DFT results

Task: estimate the r²SCAN-D4//ωB97X-D3(BJ) result for the gas-phase dissociative ionization e⁻ + SbMe2 → SbMe⁺ + CH3 + 2 e⁻ (remark: not checked against measurements).
Answer: reaction threshold energy from thermochemistry at 0 K 10.18 eV

Q: What does r²SCAN-D4//ωB97X-D3(BJ) give for the gas-phase dissociative electron attachment e⁻ + Ru(acac) → Ru⁻ + acac (acac: acetylacetonato) (remark: not checked against measurements; a ground state's spin is unsure; an atom's spin-orbit lowering may be too small)?
A: The reaction threshold energy from thermochemistry at 0 K is 2.57 eV.